HfLi4Hg (C2/m) / PBEsol / mean nearest-neighbour (NN) distance of lithium for a coordination number of 10 2.914 Å